ScInMnSe3 in Cmcm by HSE06 (remark: not the ground state) -> net magnetization 0.83 μB/atom
Ga2Ca3Ge2 in Immm, #71, V_Ge^{0} center, 35-atom cell, chemical potentials of the pure elements by HSE06 (remark: doubtful: it includes the strain energy of another functional's geometry) -> E_f 2.35 eV